Calculated properties

PET-OMat-S (machine-learned potential) gives ThCo2 [P6/mmm] a lowest zone-center optical phonon frequency (negative if imaginary) of 87.19 1/cm.

SevenNet-l3i5 (machine-learned potential) predicts that Ta2VN3 [R32] has a lowest zone-center optical phonon frequency (negative if imaginary) of 133.1 1/cm.

PET-OMat-S (machine-learned potential) gives SnWO5 [Pmn21] (remark: doubtful) a lowest zone-center optical phonon frequency (negative if imaginary) of -29.67 1/cm.

PBE+D4 gives CIn2Te [R3m] (biaxial ε_∥ = +2%, (0001) plane) a lowest zone-center optical phonon frequency (negative if imaginary) of 52.39 1/cm.

PBE+D3(BJ) predicts that AlInS3 [Cm] (-1% uniaxial deformation along [010]) has a lowest zone-center optical phonon frequency (negative if imaginary) of 47.35 1/cm, an average electronic part of the relative permittivity of 6.788 and a mean long-wavelength refractive index of 2.605.

PET-OMat-S (machine-learned potential) gives WTiAl10 [P312] a lowest zone-center optical phonon frequency (negative if imaginary) of 135.3 1/cm.

GFN1-xTB (tight binding) predicts that As6Ga5In [P3m1] has a lowest zone-center optical phonon frequency (negative if imaginary) of 22.28 1/cm.

PBE gives chalcopyrite CuGaSe2 a lowest zone-center optical phonon frequency (negative if imaginary) of 62.49 1/cm.

CHGNet 0.3.0 (machine-learned potential) predicts that GaAl3N4 [P-43m] (+1.8% shear strain between [001] and [110]) has a lowest zone-center optical phonon frequency (negative if imaginary) of 205.7 1/cm.

PET-MAD-S 1.6+D3(BJ) (machine-learned potential) gives BiSbI6 [R3] a lowest zone-center optical phonon frequency (negative if imaginary) of 38.31 1/cm.

Tersoff (force field) predicts that GeSi [I-4m2] (+2% uniaxial deformation along [110]) has a lowest zone-center optical phonon frequency (negative if imaginary) of 142.8 1/cm.

PBE+D3(BJ) gives Al2NP [R3m] ((0001) in-plane biaxial strain of +2%, no out-of-plane cell relaxation) a lowest zone-center optical phonon frequency (negative if imaginary) of 151.6 1/cm.

PBEsol gives Al2PSb [R3m] (biaxial ε_∥ = +2%, (0001) plane) a lowest zone-center optical phonon frequency (negative if imaginary) of 70.74 1/cm.

CHGNet 0.3.0 (machine-learned potential) gives a sheet of C a lowest zone-center optical phonon frequency (negative if imaginary) of 451.3 1/cm.

PET-MAD-S 1.6+D3(BJ) (machine-learned potential) gives CuPt-ordered AsIn2P [R3m] (uniaxially strained by +1% along [0001], zero transverse strain) a lowest zone-center optical phonon frequency (negative if imaginary) of 47.63 1/cm.

PBEsol predicts that MgTe2Zn [P3m1] (biaxial ε_∥ = +1.5%, (11-20) plane) has a lowest zone-center optical phonon frequency (negative if imaginary) of 37.55 1/cm.